DFT results

## MnFe7 (I4/mmm), (213) surface
r2SCAN meta-GGA results
γ_surf: 2.43 J/m²

## Tl3S2 (101) surface (No. 6)
r2SCAN+rVV10 results
remark: perhaps lowered by a distortion
γ_surf: 0.38 J/m²

## La3Sb2S (P-3m1), (10-12) surface
r2SCAN meta-GGA results
γ_surf: 0.54 J/m²

## Pb8Te (411) surface (No. 139)
r2SCAN meta-GGA results
γ_surf: 0.25 J/m²